[harmonic transition-state theory on RPBE//rev-vdW-DF2] the reaction Rh(C2H4)2(acac)* → Rh(CH3C(O)CHC(CH2)O)(C2H4)2* + H* on Rh(111) precovered with 1.3 acac per nm², 1.57 nm² cell, acac: acetylacetonate (remark: may be too fast, as any rise to the separated fragments isn't counted; the reactant is unbound in this method, so this means little): log10 of the rate constant of the forward reaction in s⁻¹ at 200 °C = 7.4, log10 of the rate constant of the forward reaction in s⁻¹ at 300 °C = 8.4, log10 of the rate constant of the forward reaction in s⁻¹ at 400 °C = 9.0
[harmonic transition-state theory on rev-vdW-DF2] the reaction Ir(acac)3* → Ir(acac)2* + acac* on Ir(111) precovered with 1.9 acac per nm², 1.61 nm² cell, acac: acetylacetonate (remark: this method missed its lab check on clean surfaces' barriers; an adsorbed state may be short-lived; the barrier may be too high, as the path starts above the reactants' lowest state; DFT didn't follow the whole path; may be too fast, as any rise to the separated fragments isn't counted): log10 of the rate constant of the forward reaction in s⁻¹ at 200 °C = -12.1, log10 of the rate constant of the forward reaction in s⁻¹ at 300 °C = -8.4, log10 of the rate constant of the forward reaction in s⁻¹ at 400 °C = -5.8
[harmonic transition-state theory on RPBE//rev-vdW-DF2] HCHO* → CH2* + O* step on the (0001) facet of Ru precovered with 1.3 hfac per nm², 1.59 nm² cell, hfac: hexafluoroacetylacetonate: log10 of the rate constant of the forward reaction in s⁻¹ at 200 °C = 4.0, log10 of the rate constant of the forward reaction in s⁻¹ at 300 °C = 5.6, log10 of the rate constant of the forward reaction in s⁻¹ at 400 °C = 6.8, log10(k_rev/s⁻¹) at 300 °C, per site at unit coverages = -5.5
[harmonic transition-state theory on rev-vdW-DF2] reaction Mo((CH3)3CN)2Cl2* → Mo((CH3)3CN)2Cl* + Cl* on Mo(110) precovered with 2.3 (CH3)3CN per nm², 1.75 nm² cell (remark: this method missed its lab check on clean surfaces' barriers; it may split as it lands; the saddle has no imaginary mode on a rigid slab; may be too fast, as any rise to the separated fragments isn't counted): log10 of the rate constant of the forward reaction in s⁻¹ at 200 °C = 11.1, log10 of the rate constant of the forward reaction in s⁻¹ at 300 °C = 11.4, log10 of the rate constant of the forward reaction in s⁻¹ at 400 °C = 11.6